Calculated properties

## (010)-oriented Ru₅Pt surface in Pmmn, film 19.3 angstroms in thickness
r²SCAN results
γ_surf: 3.14 J m-2